Ba2Cu2Ga (space group Immm)
functional: GGA-PBEsol
crystal density: 6.06 g/cc
N(EF): 0.77 per eV per atom

AlSeBr7 (space group Pc)
functional: r2SCAN+rVV10
crystal density: 3.66 g/cc
decomposition energy (negative if stable): -19 meV/atom
cohesive energy per atom: 2.51 eV atom⁻¹